First-principles data

Calculations on CdS in Pmmn, orthorhombic with r²SCAN+rVV10 yield a vibrational free energy at 50 K of 30 meV/atom, a vibrational free energy at 100 K of 24 meV/atom, a vibrational free energy at 200 K of 0.0 meV/atom, a vibrational free energy at 298 K of -35 meV/atom, a vibrational free energy at 600 K of -183 meV/atom and a vibrational free energy at 1000 K of -438 meV/atom. Calculations on BiB4O9H3 in P-1, triclinic with r²SCAN+rVV10 yield a vibrational free energy at 50 K of 148 meV/atom, a vibrational free energy at 100 K of 147 meV/atom, a vibrational free energy at 200 K of 140 meV/atom, a vibrational free energy at 298 K of 129 meV/atom, a vibrational free energy at 600 K of 70 meV/atom and a vibrational free energy at 1000 K of -52 meV/atom.